crystal	case	functional	remark	result
a free-standing (001) film of 2 cation layers cut from polar orthorhombic (Pca21) ZrO2	polar axis c, with 2 × (O replaced by 2 F) on each face per 27 Å² cell, faces named by its polarization as cut	PBEsol on r²SCAN+rVV10 geometries	not checked against measurements	energy of the crystal that it was cut from relative to the bulk monoclinic (P21/c) phase 52.3 meV per cation
slab model of the orthorhombic Pca21 HfO2 (101) surface (free-standing, 8 cation layers)	polar axis [001], H2O-covered surfaces (5 H2O/36 Å² each)	PBEsol on r²SCAN+rVV10 geometries	not checked against measurements	energy of the crystal that it was cut from relative to the bulk monoclinic (P21/c) phase 60.0 meV per cation
slab model of the orthorhombic Pca21 Hf0.5Zr0.5O2 (111) surface (free-standing, 5 cation layers)	polar axis: c, ordering: alternate Hf/Zr planes, surface substitution: O → 2 F, count on each face: 2 per 45 Å² cell	PBEsol on r²SCAN+rVV10 geometries	not checked against measurements	energy of the crystal that it was cut from relative to the bulk monoclinic (P21/c) phase 55.2 meV per cation; vacuum level at the polarization's positive face minus that at its negative face -2.88 eV